Computed values

LiF, share: 50 by PBE0 with 50% exact exchange -> band gap by PBE0 with 50% exact exchange 15.58 eV [lab value: band gap = 14.2 eV (bulk)]